Calculations on a Zn atom (with a share of the trapped electrons; neighbours O at 1.90, 2.03 and 2.14 Å; nearest metal In at 2.45 Å; 2.64 Å from the defect) at interstitial H (charge -1; as a hydroxyl; nearest metals Ga at 2.5 Å, Zn at 2.6 Å, Zn at 2.6 Å, In at 2.6 Å and Zn at 2.7 Å) in amorphous In-Ga-Zn-O (In:Ga:Zn = 1:1:4) with LAK ΔSCF on r2SCAN geometries (remark: not checked against measurements; a learned potential made the glass; it may ionize in a larger cell; metals trap two of the electrons, and in HSE06 such forms are almost never as stable as charge +1; without the cell's charged background, about 0.2 eV higher per unit of positive charge) yield a Zn 2p XPS binding energy shift vs. the mean over Zn atoms in the defect-free film of -0.06 eV.
Calculations on N on O's site in amorphous InGaZnO4 (cooled at 270 K/ps) (at an O site originally bonded to Ga at 1.89 Å, Zn at 2.04 Å, Zn at 2.04 Å, Zn at 2.10 Å, Fermi level at the conduction band minimum, against ½N2 and ½O2) with DD-PBE0 (remark: a learned potential made the glass; not checked against measurements, and a related check on crystals missed; a single hole may be bound too weakly; one site in one model; may include the glass's own relaxation) yield a formation energy at charge 0 of 4.98 eV.
Calculations on Mg on Si's site next to S on O's site in α-quartz SiO2 (P3221) (charge +2, atom: S with 2 O at 1.60 to 1.61 Å and 1 Si at 2.45 Å, part of the defect) with r2SCAN ΔSCF (remark: such values missed their lab check, which had only other elements) yield a S 2p binding energy minus that of sulfur substituting for oxygen in charge state 0 of 6.42 eV, a S 2p initial-state CLS vs. S_O (q = 0) of 6.50 eV and a final-state component of the S 2p CLS (vs. S_O with q = 0) of -0.08 eV.
With RPBE on r2SCAN geometries, we obtain for zirconium on the copper sublattice at the γ_us configuration for (111) slip by 1/6[11-2] in Cu (Fm-3m) (remark: not checked against measurements) a ΔE_seg (site adjacent to the fault plane, nearest position, negative = segregation favored) of -0.112 eV.